Computed values

We ran ωB97X-D3(BJ) on the gas-phase oxidative addition NbHCp2 + SiH2Cl2 → NbH(SiH2Cl)Cp2Cl (remark: an atom bridges the metal and another atom in the product) and found that its S(products) − S(reactants) at 298 K and 1 bar is -207.2 J/(mol K) and its ΔZPVE from reactants to products is 15.8 kJ/mol. When an ordered monolayer of the thiol C8H18S (R-SH → RS* + H*, R = octyl, H* on a surface anion) on adsorbate-free β-phase Ga2O3(010) (surface density 4.37 molecules per nm², 3 in each cell) is calculated with BEEF-vdW on rev-vdW-DF2 geometries (remark: this kind of calculation missed its lab check; such changes were mostly too negative), the ΔΦ (vacuum level shift, no band bending) is -1.37 eV. We ran rev-vdW-DF2 on a bilayer of boron phosphide on MoSSe (Se-Mo-S from the bottom) sliding from AbA Bc to AbA Ca stacking (atomic planes listed from the bottom, A/B/C for anions, layers strained to share one in-plane unit cell) (remark: not checked against measurements; sensitive to the choice of valence shells) and found that its interlayer binding energy (in AbA Bc stacking) is 22.70 meV/Å². We ran RPBE on rescaled r2SCAN geometries on an additional He atom in a-Ti42Si8N50 (average over simulation cells, zero-point energy not included) (remark: not checked against measurements; a cell of the glass isn't fully settled; the settled glass's own saddles weren't calculated, which makes the barrier unsure; a most stable site has a host atom moved to another place, and a lower one may have been missed; for H in metallic glasses such barriers are mostly above the measured ones; a learned potential made the glass) and found that its Ea,diff is 2.11 eV. We ran r²SCAN on an O atom (bonded to 2 In and 1 Ga; 1.49 Å from the defect) at interstitial H (charge +1; as a hydroxyl; nearest metals Ga at 2.4 Å, Ga at 2.4 Å, Ga at 2.4 Å, In at 2.8 Å and In at 2.9 Å) in amorphous In-Ga oxide (In:Ga = 2:1) (remark: such values missed their lab check; a learned potential made the glass; the sign means little, as η is near 1) and found that its NQCC C_Q for ¹⁷O is 2.60 MHz and its quadrupolar asymmetry parameter ηQ is 0.92. When a Ga atom (with a share of the trapped electrons; neighbours O at 1.97, 2.00, 2.08 and 2.10 Å; nearest metal Ga at 2.52 Å; 1.55 Å from the defect) at an O vacancy with one H 2.2 Å away (charge -1; as H on metal; the missing O was bonded to 3 Ga; the metals nearest to the vacant site are Ga at 1.5 Å, Ga at 1.6 Å, Ga at 2.2 Å, In at 3.2 Å and Ga at 3.4 Å) in amorphous In-Ga oxide (In:Ga = 1:5) is calculated with r²SCAN (remark: such values missed their lab check; a learned potential made the glass; metals trap two of the electrons, and in HSE06 such forms are almost never as stable as charge +1), the C_Q (e²qQ/h) of ⁷¹Ga is -12.6 MHz and the quadrupolar asymmetry parameter ηQ is 0.61. We ran HSE06 on r2SCAN geometries on an In atom (bonded to 5 O; 2.07 Å from the defect) at an O vacancy (charge +2; the missing O was bonded to 4 In; nearest metals In at 2.1 Å, In at 2.2 Å, In at 2.4 Å, In at 2.6 Å and In at 3.5 Å) in amorphous In-Ga-O with In:Ga = 3:1 (remark: such values missed their lab check, which had only other elements; a learned potential made the glass; the structure isn't a minimum in HSE06; the sign means little, as η is near 1) and found that its C_Q (e²qQ/h) of ¹¹⁵In is 332 MHz. When the etch step (*CH2)SiF3 + HF(g) + NH3(g) → *CH3 + NH3(g) + SiF4(g) (HF breaking the last Si-C back bond, with NH3 as the proton's relay) on α-cristobalite SiO2(101) with 4.9 single silanols per nm² (1.63 nm² cell) is calculated with r2SCAN+rVV10 (remark: this method missed its lab check on barriers; a barrierless path may exist; a higher saddle may lie on the way; the saddle covers only a later part of the step), the transition-state energy relative to the separated reactants is -0.23 eV. We ran HSE06 on r2SCAN+rVV10 geometries on polar orthorhombic (Pca21) HfO2 with In on 6.25% of the cation sites and compensating vacancies on 1.56% of the O sites ((001) film at 0% biaxial strain, one quasi-random Hf30In2O63 cell, uniform polarization reversal with oxygen crossing the cation planes, through Pbcm) (remark: not checked against measurements) and found that its transition-state energy for polarization switching, relative to the initial polar state is 205.6 meV per formula unit. When dissolved Sb in RhSi [Pnma] (rich limits set by the pure elements or spontaneous vacancies, ignoring other compounds) is calculated with r²SCAN (remark: this method missed its lab check), the Rh-rich equilibrium activation enthalpy of diffusion via V_Si, with its most stable site as the zero of energy is 2.51 eV and the equilibrium Ea for Si-vacancy-assisted diffusion from the ground-state site, Si-rich is 4.20 eV. When the surface reaction Mo(C6H6)2_ads → Mo(C6H6)_ads + C6H6_ads over Mo(321) is calculated with RPBE//rev-vdW-DF2 (remark: close to its periodic image, so may depend on the cell's size; the barrier may be too low, as DFT didn't follow the whole path; DFT didn't follow the whole path; an earlier saddle may be higher), the apparent activation barrier, referenced to the gas-phase reactant is -2.35 eV. We ran HSE06 on r2SCAN geometries on gold on the gallium sublattice at the Ga-core Lomer dislocation in GaAs [F-43m] (Burgers vector 1/2⟨110⟩, line along ⟨110⟩, glide plane (001), core structure: 5/7 ring, one defect per 16.0 Å of line) (remark: not checked against measurements; includes the potential of a charged line, which depends on the cell; the crystal between the cell's cores is strongly sheared) and found that its ε(+2/+1) − E_VBM,bulk at the core is 0.37 eV and its ε(+1/-1) − E_VBM,bulk at the core is 0.59 eV. When the V_S + 2H defect close to the a-HfO2/1L-WS2 interface (d = 1.5 Å from interface 1 into ML WS2) is calculated with HSE06+D3(BJ) (remark: one site in one model; its depth differs with its charge; this method missed its lab check), the (0/-1) charge transition level above the VBM of monolayer WS2 is 2.00 eV. When interstitial H in amorphous Sn-Zn oxide (Sn:Zn = 1:1) (155-atom sample no. 3) is calculated with HSE (remark: a learned potential made the glass; the activation energy is too high, to judge by measurements on In-Ga-Zn oxides), the migration energy for long-range transport measured from the global-minimum site, charge state +1 is 1.15 eV. We ran rev-vdW-DF2 on the reaction Ru(PhEt)(chd)* → Ru(chd)* + PhEt* on Ru(10-11) (PhEt: ethylbenzene, chd: 1,3-cyclohexadiene) (remark: this method missed its lab check; an adsorbed state has a lower form, perhaps behind a barrier; the path may rise further; only an estimate, as no saddle converged) and found that its forward activation barrier from the adsorbed reactant is 0.84 eV. When the reaction O-H* + AlHMe2 → O-AlMe2* + H2 (first ligand exchange) on monoclinic HfO2(-111) bearing 2.3 terminal OH and 2.3 bridging OH per nm² (hydroxylated) (slab area 1.31 nm² per cell) is calculated with r2SCAN+rVV10, the E_HOMO (slab, vs. vacuum, before reaction) is -7.02 eV, the lowest unoccupied energy level of the starting slab with respect to vacuum is -2.18 eV, the highest occupied level of the slab relative to the vacuum level after the reaction and removal of any gaseous product is -6.56 eV and the lowest unoccupied orbital energy of the slab on the vacuum scale after the step, once any gaseous product has left is -2.21 eV. We ran HSE06 on r2SCAN geometries on a Ga atom (bonded to 4 O at 1.80 to 1.91 Å) in amorphous In-Ga-Zn oxide (In:Ga:Zn = 3:2:1) (defect-free, quenched sample 8) (remark: such values missed their lab check; a learned potential made the glass) and found that its C_Q (e²qQ/h) of ⁷¹Ga is 21.4 MHz. When the reaction Si-H + NH3 → Si-NH2 + H2 of one molecule with one Si-H bond in hydrogenated amorphous silicon, with 10% H (modelled as H12Si108) (at one 1.5 Å bond picked for a low transition state, with the attacked Si bonded to H at 1.50, Si at 2.35, Si at 2.36 and Si at 2.38 Å, and the leaving H to 1 Si) is calculated with r2SCAN+rVV10 (remark: barely checked against measurements; a learned potential made the glass; other bonds change too; probably about 0.2 eV too low, to judge by coupled cluster on molecules; the highest of 2 saddles; includes the molecule's move from another atom, where it may react more easily), the E_act with respect to the molecule's most favorable state next to the bond is 1.96 eV. We ran DD-PBE0 on HSE06 geometries on Ni on Ti's site in rutile TiO2 [P42/mnm] (charge +2, spin 1, about Cs symmetry, nucleus: Ti with 6 O at 1.81 to 2.20 Å, 2.2 Å from the atom with the most spin) (remark: hardly checked against measurements for such a metal; a lower, rearranged state exists; the ground state is unsure) and found that its isotropic part of the ⁴⁷Ti hyperfine tensor is 2.51 MHz and its dipolar hyperfine constant T for ⁴⁷Ti (A∥ = a_iso + 2T) is -0.06 MHz. We ran r2SCAN molecular dynamics on the recoil ejection of AlCl from the surface of initially clean Al(110) with 13.3 Cl atoms added per nm² (kick along the outward normal to the group fragment of 1 Al and 1 Cl as a whole with ligands that it shared with its neighbours, which has 6 Al-Al and 1 Cl-Al bonds to the surface and whose Al lies 5.69 Å below the highest atom, 0.90 nm² cell at 0 K, one trajectory after a recoil of 6.039 eV, the departing fragment being the kicked atoms with any ligands that hung on them, less any that have broken away) (remark: may be off, as the trajectory didn't conserve energy well) and found that its normal kinetic energy of the departing fragment at 13.57 fs is 5.22 eV, its normal kinetic energy of the departing fragment at 27.28 fs is 3.68 eV, its normal kinetic energy of the departing fragment at 44.15 fs is 2.07 eV, its normal kinetic energy of the departing fragment at 63.77 fs is 1.16 eV, its normal kinetic energy of the departing fragment at 97.7 fs is 0.63 eV and its normal kinetic energy of the departing fragment at 140.55 fs is 0.21 eV. When one F atom captured by the Pt monovacancy in Al2Pt [Fm-3m] (F coordinated by 2 Al) is calculated with RPBE on rescaled r2SCAN geometries (remark: not checked against measurements; the lowest interstitial has a host atom off its site, which may take a high barrier to reach; in the undisturbed crystal it would dissolve less, bind to vacancies more strongly and perhaps move faster), the interstitial F–vacancy binding energy without zero-point correction (positive = attractive) is 1.70 eV and the F–vacancy binding energy (relative to interstitial F, positive for attraction, with r2SCAN ZPE correction) is 1.70 eV. We ran HISS on S_O in alpha-quartz GeO2 (total magnetic moment 0 μB for q = +2 and 1 μB for q = +1, metastable configuration at q = +1) (remark: it has rearranged away from the named sites; the same atoms are lower as another defect; such barriers missed their lab check, and real ones can be far lower) and found that its Eb (Marcus), electron capture, q = +2 is 0.21 eV, its classical barrier for hole capture at charge state +1 (configuration-coordinate diagram) is 0.89 eV and its Marcus barrier for hole capture in charge state +1 is 0.43 eV. We ran r²SCAN on the recoil ejection of W from the surface of W(110)-(2×1)-O, 0.5 ML O in threefold hollow sites (θ = 0° kick along the outward normal to W, anchored by 10 W-W and 1 W-O bonds, 1.20 Å below the highest atom, 1.13 nm² cell, 0 K) (remark: this method missed its lab check on differences between elements' cohesive energies; the free atom's calculated spin isn't the real one's) and found that its unrelaxed removal energy of neutral W (all atoms fixed) is 9.96 eV. When a surface Pt atom (bonded to 9 Pt, and to 2 C of the adsorbate; 0.1 Å above the adsorbate-free surface's top heavy atom; one of 2 alike) beside intact adsorbed pyridine on clean Pt(111) surface (at a coverage of 0.94/nm²) is calculated with PBEsol ΔSCF on r2SCAN+rVV10 geometries (remark: its lab check passed, but had no case like this), the binding energy of the Pt 4f7/2 photoemission line (zero at the Fermi level, calibrated using one measured line) is 71.53 eV and the Pt 4f7/2 relative binding energy (substrate line set to zero) is 0.47 eV. We ran rev-vdW-DF2 on r2SCAN+rVV10 geometries on one triplet O2 molecule in non-crystalline Y2O3 (at one supercell's bottleneck, with a closest O–O contact of 2.18 Å and its centre 1.6 Å from the nearest atom of the empty host) (remark: not checked against measurements; a learned potential made the glass; bonds of the glass change; the search can miss sites where the gas takes an electron or reacts; for the intact gas, which may also react with the glass; the gas reacts beyond the saddle; counted from a lower form of the glass; the gas is partly an ion, which semilocal DFT favours; some of the gas's spin passes to the glass; one of the path's saddles is unconfirmed, so the barrier may be too low; a lower path may be missing) and found that its permeation barrier (highest point on the lowest-barrier path through the glass, relative to the free gas) is 2.38 eV and its overall diffusion barrier along the optimal minimum-energy path (MEP) through the glass, referenced to the lowest-energy site is 1.99 eV. We ran r²SCAN on an O atom (bonded to 3 In; 3.99 Å from the defect) at an O vacancy holding one H (charge -1; as H on metal; the missing O was bonded to 3 In; nearest metals In at 1.8 Å, In at 2.0 Å, In at 3.0 Å, In at 3.5 Å and Zn at 3.5 Å) in amorphous In-Zn-O with In:Zn = 2:1 (remark: not checked against measurements; a learned potential made the glass; it may ionize in a larger cell; metals trap two of the electrons, and in HSE06 such forms are almost never as stable as charge +1; includes a lasting rearrangement of the glass; without the cell's charged background, about 0.2 eV higher per unit of positive charge; with the core hole its sign may differ) and found that its O 1s binding energy shift in the initial-state approximation, relative to the O mean in the pristine film is -0.23 eV and its defect-induced initial-state shift in the O 1s binding energy of the same atom is -0.05 eV. When H_i in cubic ZnSe (defects of charge +1, ignoring scattering from mobile carriers) is calculated with PBEsol (partly with r2SCAN force constants) + T-matrix and Boltzmann transport (remark: the same calculation in r2SCAN missed its lab check on dopants that give free carriers; the defect's scattering is probably a little low; rough, as an atom is too loosely held to be harmonic), the critical defect density nc for a 10% loss of lattice thermal conductivity (LTC) at 300 K is 5.8e+18 cm⁻³ and the critical defect density nc for a 50% loss of lattice thermal conductivity (LTC) at 300 K is 1.3e+20 cm⁻³. We ran r²SCAN on interstitial Ge in amorphous TaC (relaxation started from the biggest holes in the network, averaged over sites) (remark: a learned potential made the glass) and found that its Bader effective charge of Ge at the easiest hop's saddle, positive for electron loss is 0.21 e, its QTAIM atomic volume of Ge at the saddle point of the hop with the smallest migration barrier is 15.3 Å3, its local moment on the Ge atom at the top of the lowest migration barrier is 0 μB and its first-neighbor distance of Ge at the saddle of the hop with the lowest activation energy is 2.04 Å. We ran r2SCAN+rVV10 on rescaled PBEsol geometries on (100) cleavage through a layer of interstitial H in Fe [Im-3m] (hydrogen sheet concentration 3.22/nm², equivalent to 1 in every 4 primitive planar cells, neutral supercell, split at an interlayer distance of 1.39 Å) (remark: not checked against measurements) and found that its σ_max of the rigid traction–separation curve (estimated at the PBEsol peak position) is 34.5 GPa. We ran HSE06 on r2SCAN geometries on substitutional S on the C site at the Si core of the basal 90° Shockley partial dislocation in SiC [P63mc] (4H polytype, Burgers vector 1/3⟨1-100⟩, line along ⟨11-20⟩, glide plane (0001), core structure: glide set, with the single-period reconstruction, one defect per 12.3 Å of line) (remark: the same calculation in r2SCAN missed its lab check in Si) and found that its dislocation binding energy of the defect with charge +2, positive if attractive is 1.26 eV. When the band of the bend of SiH bonded to two Si and Sn (the lower in wavenumber of 2 such; one mode per cell) at the reacting site before the step H* + H* → H2(g) (at neighbouring atoms of two dimers in one row (Si-H and Sn-H)) on Si(001)-2x1 with a chemisorbed H layer (supercell cross-section 2.4 nm²) is calculated with r2SCAN+rVV10, the harmonic wavenumber is 577 cm-1 and the ω_harm (D in place of H) is 428 cm-1. When Si–N bond scission by aqueous HF/HCl in the SiN_x model cluster Si(OH)3-NHSi(OH)3 (1 M pre-complexed etchant, +3 explicit H2O, associative route) is calculated with r2SCAN-D4/SMD//B3LYP-D4 (remark: this method missed its lab check; the change with temperature is unreliable; ωB97M-V's Si-N barriers are far below those from measured etch rates), the decadic logarithm of the Eyring–Polanyi rate per bond in s⁻¹ at 80 °C with the pre-formed etchant complex at 1 mol dm⁻³ is 9.9.